First-principles data

amorphous In-Ga-Zn oxide (In:Ga:Zn = 2:1:2), O atom (bonded to 1 In and 3 Zn; 3.35 Å from the defect) at interstitial H (charge -1; as H on metal; nearest metals Zn at 1.6 Å, In at 1.9 Å, Ga at 3.4 Å, Zn at 3.5 Å and Zn at 3.5 Å) by DFT-r2SCAN (remark: not checked against measurements; a learned potential made the glass; usually not the lowest form at this charge; without the cell's charged background, about 0.2 eV higher per unit of positive charge; with the core hole its sign may differ) -> initial-state ΔBE(O 1s) vs. the O mean in the defect-free film 0.01 eV, initial-state O 1s core-level binding energy shift relative to the same atom in the defect-free structure 0.16 eV